Calculated properties

When the recoil ejection of TiCl3 from the surface of TiN(100) with each replaced N exchanged for 3 Cl, 5.6 per nm², starting from the bare surface (T = 0 K, supercell area 0.71 nm², outward normal recoil of the whole TiCl₃ species, with its Ti atom 1.39 Å deeper than the topmost atom and 2 Ti–Cl bonds to the surface) is calculated with r2SCAN meta-GGA, the mean length of its Ti-Cl bonds to the surface (before the kick) is 2.42 Å, the mean Ti-Cl bond length within the group (before the kick) is 2.20 Å, the total Bader charge of the group (before the kick) is 0.51 e, the Bader charge of the kicked Ti (before the kick) is 1.98 e and the mean Bader charge of the Cl bonded to it (before the kick) is -0.63 e.